compound, case, functional, remark, NQCC C_Q for ¹⁷O [MHz], asymmetry parameter η of the electric field gradient tensor
low-density a-InGaZnO₄ (ρ = 4.75 g/cm³), "O atom (bonded to 2 In, 1 Ga and 1 Zn; 2.77 Å from the defect) at an O vacancy (charge +2; the missing O was bonded to 1 In, 1 Ga and 2 Zn; nearest metals Zn at 2.0 Å, Ga at 2.1 Å, Zn at 2.1 Å, In at 2.9 Å and Zn at 3.1 Å)", DFT-r2SCAN, such values missed their lab check; a learned potential made the glass, 2.49, 0.87